interfacial In dangling bond backed by two As and one O, with F added, in Al₂O₃ on In-terminated InAs(001), within InAs at 0.5 Å from interface 2, formed by Al₂O₃ and the lower InAs(001) surface ending in a cation plane | HSE06 (remark: one site in one model; shallow levels aren't counted; a lower structure may be missing; the passivant also bonds to other atoms; includes a wider rearrangement of the stack) | stable charge state across the InAs band gap: 0.00 e